DFT results

Hf₂RuPdP₂ (I-42d, No. 122) by HLE16 (remark: doubtful) => CBM effective mass 0.90 m0
C₆H₂₂Br₄N₂Sn (P-1, No. 2) by r2SCAN+D3(BJ) => CBM effective mass 0.97 m0
Sr₂SnGeP₄ (I-4, No. 82) by GLLB-SC => CBM effective mass 0.60 m0
Mg₂Pb₂S₃Se (Cmm2, No. 35) by LDA => CBM effective mass 0.44 m0
Cs₂InBiI₆ (R3, No. 146), [1-100], [0001] shear strain component = +2.25% by optB88-vdW (remark: doubtful: the cells may differ in a second way, such as a distortion that only some of them made, so their differences needn't come from the stated change) => CBM effective mass 0.11 m0
Ga₇AlP₄As₄ (R3m, No. 160) by r2SCAN => CBM effective mass 0.15 m0
Xe (P6₃/mmc, No. 194), pressure: 2 GPa by PBEsol+D3(BJ) => CBM effective mass 0.30 m0
CuV2O6 (P-1) by r2SCAN (remark: doubtful) => CBM effective mass 3.61 m0
Cs2CuAuCl6 (I4/mmm) by HSE06 => CBM effective mass 0.70 m0
NaPbHfNbO₆ (F-43m, No. 216) by r2SCAN (remark: doubtful) => CBM effective mass 0.58 m0
Rb2MgBr2Cl2 (I4/mmm) by r2SCAN => CBM effective mass 0.38 m0
cyclodecasulfur (S) by rev-vdW-DF2 => CBM effective mass 0.67 m0
C₆HI₂N₃O₆ (C2, No. 5), pressure: 1.5 GPa by PBEsol+D3(BJ) => CBM effective mass 3.31 m0
K3In2Br5 (I4/mmm) by PBEsol => CBM effective mass 0.32 m0
SrHOF (P6₃mc, No. 186), [1-100], [11-20] shear strain component = +3% by HSE06 => CBM effective mass 0.50 m0
C₇H₁₀Se₅ (P1, No. 1) by HSE06 => CBM effective mass 3.61 m0
Ga₂S₂Te (I4₁md, No. 109), uniaxial [100] strain of -0.5% by LAK (remark: doubtful: the cell may not be fully relaxed) => CBM effective mass 0.43 m0
α-SnSe (Pnma), +3.6% shear strain between [100] and [010] by GAM => CBM effective mass 0.18 m0
CSe₂ (Pa-3, No. 205) by SCAN+rVV10 => CBM effective mass 1.75 m0
MoWN4 (P-6m2), +3% biaxial strain in the (11-20) plane by r2SCAN (remark: doubtful: two programs disagree under PBEsol) => CBM effective mass 0.48 m0
Cs2SiH6 (Fm-3m), +2% uniaxial strain along [001] by PBEsol => CBM effective mass 0.42 m0
Mo₃WO₁₂ (Cm, No. 8), +3% equibiaxial strain in (001) by GLLB-SC (remark: doubtful) => CBM effective mass 1.43 m0
tetragonal CHN, pressure: 4 GPa by r2SCAN+rVV10 => CBM effective mass 1.05 m0
C₆H₁₄O₅ (C2, No. 5), pressure: 3 GPa by r2SCAN+D3(BJ) (remark: doubtful) => CBM effective mass 3.22 m0
SrAlGeH (P3m1, No. 156), +2% equibiaxial strain in (10-10) by LDA => CBM effective mass 0.21 m0
low quartz (SiO₂), [0001], [11-20] shear strain component = +1.5% by GLLB-SC (remark: doubtful: the differences between the cells may be largely numerical noise or rounding) => CBM effective mass 0.55 m0; vs measured: SiO2 (amorphous): electron mass 0.5 m_e (film, tunnelling effective mass, thermally grown thin oxide, Fowler-Nordheim tunnelling)
Li₃AgLu₄Se₈ (P-3m1, No. 164) by PBEsol => CBM effective mass 0.40 m0
Cu2HgSiS2TeSe (P1) by optB88-vdW => CBM effective mass 0.10 m0
RbKCu₂C₄ (P-4m2, No. 115), pressure: 6 GPa by PBEsol => CBM effective mass 0.24 m0
In₄AlP₄As (R3m, No. 160) by WC => CBM effective mass 0.06 m0
Ba₄AsTe₂I (I4/mmm, No. 139) by mBEEF => CBM effective mass 0.41 m0
Al3Ga3S6TeSe2 (Cm), +2% biaxial strain in the (001) plane by LDA => CBM effective mass 0.23 m0